Simulation summary

| compound | symmetry | functional | G [GPa] | modulus of elasticity [GPa] |
|---|---|---|---|---|
| SrMgMo6S8 | P1 | r²SCAN+rVV10 | 34 | 89 |